First-principles data

When TlZnAs₃O₆ [R3] is calculated with HSE03, the volume per atom is 18.5 Å³ per atom.